NiSi(010) (clean surface, Pnma indexing, b = shortest axis), surface Ni atom (bonded to 5 Si, and to Ga of the adsorbate; 0.1 Å above the adsorbate-free surface's top heavy atom) beside reacted GaMe3 (split into CH3Ga (on Ni and Si) and 2 × CH3 (on Si)), adsorbate coverage of 0.89 per nm² by PBEsol ΔSCF on r2SCAN+rVV10 geometries (remark: its lab check passed, but had no case like this; the thin slab distorts; the surface is metastable, as it has a lower form; other products may be lower) → ΔBE(Ni 2p3/2) vs. the substrate peak -0.62 eV